First-principles data

orthorhombic TiCuAl2 (Imm2, #44), +1.5% uniaxial strain along [010]
functional: GGA-PBE
electronic density of states near the Fermi level (within about 0.2 eV): 0.871 states/eV per atom
Fermi velocity averaged over the Fermi surface: 3.346 10⁵ m/s
strain energy: 1.796 meV/atom

HfZrVN3 (Imm2)
functional: GGA-PBEsol
cell volume per atom: 10.7 Å^3/atom